BaCu3Se3 in C2/m by r²SCAN+rVV10 => bulk modulus K 59 GPa
BaCdCl4 in I41/a by r²SCAN+rVV10 => bulk modulus K 31 GPa
LiNiNbO4 in P4322 by r²SCAN+U => bulk modulus K 110 GPa
gratonite Pb9As4S15 by r²SCAN+rVV10 => bulk modulus K 35 GPa